First-principles data

Calculations on the reaction GaMe3 → GaMe2* + Me* (GaMe3 = trimethylgallium) on amorphous HfO2 with 6.7 OH/nm² (1.19 nm² cell) with r2SCAN+rVV10 (remark: one patch of a glass that a learned potential made) yield a Bader charge of the reacting Hf atom at the transition state of 2.67 e, a Bader charge of the reacting O atom at the transition state of -1.31 e, a Bader charge of the reacting Ga atom at the transition state of 1.49 e and a Bader charge of the reacting C atom at the transition state of -0.54 e.